When one impact of a neutral 50 eV Kr atom on (2×1)-reconstructed Si<sub>0.5</sub>Ge<sub>0.5</sub>(100) surface with every dimer atom capped by a single Cl (normal-incidence trajectory, lateral offset 0.53 Å from Cl (2.0 Å above top) and 1.22 Å from Ge (at top), T = 0 K, depths from the top host atom (positive into the slab)) is calculated with r2SCAN molecular dynamics (remark: one trajectory, not a mean), the distance from the projectile to the nearest atom at 35.6 fs is 1.95 Å, the distance from the projectile to the nearest atom at 48.1 fs is 2.35 Å, the distance from the projectile to the nearest atom at 110 fs is 2.39 Å, the distance from the projectile to the nearest atom at 201.1 fs is 2.95 Å, the distance from the projectile to the nearest atom at 297.1 fs is 3.22 Å and the distance from the projectile to the nearest atom at 417.1 fs is 4.11 Å.

We ran r2SCAN molecular dynamics on one impact of a neutral 25 eV Ar atom on fluorinated (-111) facet of m-HfO<sub>2</sub> carrying 18.3 F per nm² (θ<sub>i</sub> = 0°, impact parameters 1.88 Å to F (1.8 Å above the top) and 1.18 Å to F (1.2 Å above the top), T = 0 K, depth zero at the host's topmost atom and positive inward) (remark: one trajectory, not a mean) and found that its distance from the projectile to the nearest atom at 1.2 fs is 3.23 Å, its distance from the projectile to the nearest atom at 7.1 fs is 2.73 Å, its distance from the projectile to the nearest atom at 13.1 fs is 2.25 Å, its distance from the projectile to the nearest atom at 19.3 fs is 1.80 Å, its distance from the projectile to the nearest atom at 22.1 fs is 1.72 Å and its distance from the projectile to the nearest atom at 27 fs is 1.82 Å.

We ran r2SCAN molecular dynamics on one impact of a neutral 25 eV Br atom on Si(100)-(2×1):Br with one Br per dimer Si atom (normal-incidence trajectory, lateral offset 0.93 Å from Br (2.1 Å above top) and 0.70 Å from Si (at top), T = 0 K, depths from the top host atom (positive into the slab)) (remark: one trajectory, not a mean) and found that its distance from the projectile to the nearest atom at 45.9 fs is 1.99 Å, its distance from the projectile to the nearest atom at 58.8 fs is 2.86 Å, its distance from the projectile to the nearest atom at 124.1 fs is 2.08 Å, its distance from the projectile to the nearest atom at 268.8 fs is 2.80 Å, its distance from the projectile to the nearest atom at 367.8 fs is 3.88 Å and its distance from the projectile to the nearest atom at 535.8 fs is 4.21 Å.

When one impact of a neutral 50 eV Ar atom on pristine TiN(100) (at normal incidence, trajectory 1.08 Å from the outermost N and 1.12 Å from Ti lying 0.2 Å below the top, 0 K substrate, depths referenced to the uppermost host atom, positive downward, negative above it) is calculated with r2SCAN molecular dynamics (remark: one trajectory, not a mean), the distance from the projectile to the nearest atom at 31.8 fs is 1.82 Å, the distance from the projectile to the nearest atom at 97.5 fs is 2.34 Å, the distance from the projectile to the nearest atom at 138 fs is 2.98 Å, the distance from the projectile to the nearest atom at 160.3 fs is 3.45 Å and the distance from the projectile to the nearest atom at 194.3 fs is 4.58 Å.